DFT results

1. RbBrF (I4/mmm, #139): TM energy of formation -1.96 eV/atom
2. Mg3AsCl3 (Pm): r2SCAN energy of formation -1.54 eV/atom
3. Hf3Cr2C2N3 (R3m, #160): r2SCAN (remark: doubtful: it includes the strain energy of another functional's geometry) energy of formation -1.14 eV/atom
4. In3Ga3P2As4 (P3m1, #156): PBEsol energy of formation -0.23 eV/atom
5. Zn3SnSe2Te2 (R3m, #160): PBEsol energy of formation -0.29 eV/atom
6. TaMoSi2C4 (P3m1), P3m1 order with 30% unlike pairs: r2SCAN energy of formation 0.08 eV/atom
7. Sr2Au6In (Fm-3m, #225): PET-MAD-S 1.6 (machine-learned potential) energy of formation -0.59 eV/atom
8. Ga4SeS3 (C2/m, #12), C2/m configuration, 50% heteroatomic pairs: BLYP (remark: doubtful: it includes the strain energy of another functional's geometry) energy of formation -0.62 eV/atom
9. Ga4Al3P2As5 (R3m, #160): PET-OMAD-S (machine-learned potential) energy of formation -0.39 eV/atom
10. Rh3Au (Cmmm): LDA energy of formation 0.20 eV/atom
11. Co3InSn2 (P4mm): r2SCAN+rVV10 energy of formation 0.18 eV/atom
12. LaYCu2Si2 (P-3m1, #164): SevenNet-0 (machine-learned potential) energy of formation -0.67 eV/atom
13. Sn6Ge5Si5 (P3m1, #156): HSE06 (remark: doubtful: it includes the strain energy of another functional's geometry) energy of formation 0.12 eV/atom
14. Ti8Cr (I4/mmm, #139): MS1 (remark: doubtful: it includes the strain energy of another functional's geometry) energy of formation 0.15 eV/atom
15. kesterite-type Cu2HgSnSe4: r2SCAN+rVV10 (remark: doubtful: it includes the strain energy of another functional's geometry) energy of formation -0.32 eV/atom
16. Nb2MoSe4Te2 (P3m1, #156): rev-vdW-DF2 energy of formation -0.66 eV/atom
17. Ta2W3Ru4 (P-3m1, #164): PET-OMat-S (machine-learned potential) energy of formation 0.04 eV/atom
18. Cs2InI5 (P4/mmm): r2SCAN energy of formation -1.37 eV/atom
19. V2PdAg (P4/mmm, #123): PET-OMat-S (machine-learned potential) energy of formation 0.14 eV/atom
20. TaAg3 (Pm-3m, #221): PBEsol energy of formation 0.62 eV/atom
21. Co4Pd (R-3m, #166), spin-polarized, FM: PBEsol energy of formation 0.09 eV/atom
22. AgAuIn2S4 (P2221, #17): r2SCAN (remark: doubtful: it includes the strain energy of another functional's geometry) energy of formation -0.49 eV/atom
23. germanium carbide (GeC) (P63/mmc, #194): rev-vdW-DF2 energy of formation 0.81 eV/atom
24. PdNiSi (P4/nmm): LDA energy of formation -0.74 eV/atom
25. Ca2MnSe3 (Cmcm, #63), spin-polarized, FM: r2SCAN energy of formation -1.75 eV/atom
26. CdSnMg2Te4 (I-4, #82): PET-MAD-S 1.6 (machine-learned potential) energy of formation -0.66 eV/atom
27. Sc6MnTeSe (P-62m, #189): r2SCAN energy of formation -0.75 eV/atom
28. Ag13In3 (Amm2, #38): r2SCAN+SOC (remark: doubtful: it includes the strain energy of another functional's geometry) energy of formation -0.03 eV/atom
29. Y2RePt3Si4 (P-4m2, #115): MACE-MPA-0 (machine-learned potential) energy of formation -0.99 eV/atom
30. Cs3OsS4 (I4/mmm): LDA (remark: doubtful: it includes the strain energy of another functional's geometry) energy of formation -0.81 eV/atom
31. BaIrPtO6 (P312): HSE06 (remark: doubtful: it includes the strain energy of another functional's geometry) energy of formation -1.14 eV/atom
32. CdSr2MnO5 (Immm, #71): vdW-DF2 (remark: not the ground state) energy of formation -2.28 eV/atom